Crystal & Space group & System & Theory & Remark & Result & experimental value \\
\hline
the gas-phase dissociation SiCl2(NHMe2) → SiCl2 + HNMe2 & - & - & r2SCAN-D4//ωB97X-D3(BJ) & not checked against measurements & bond dissociation energy (BDE) at 0 K 1.23 eV & - \\
elementary step H$_2$(ads) + O(ads) → OH(ads) + H(ads) on Ru(0001) & - & - & rev-vdW-DF2 & not checked against measurements & ΔE$_{rxn}$ (species adsorbed separately) 0.02 eV & - \\
SiO$_2$ with an amorphous structure & - & reaction Si-O + H2O → Si-OH + H-O of one molecule with one Si-O bond, at one 1.63 Å bond picked as typical, with the attacked Si bonded to 4 O, and the leaving O to 2 Si at an angle of 142° to the bond, at the transition state & r2SCAN+rVV10 & a learned potential made the glass & interatomic distance from the attacked Si center to the leaving-group O 1.93 Å; separation between the Si under attack and the incoming molecule's O 1.79 Å; separation of the migrating hydrogen from the molecule-derived oxygen 1.54 Å; r(leaving O···transferred H) 1.03 Å & - \\
Cu & Fm-3m & (650) surface, unreconstructed, vicinal to (110) & LDA on rescaled PBEsol geometries & not checked against measurements & WF 4.75 eV & Cu (fcc, Fm-3m): work function 4.4 eV (polycrystal) \\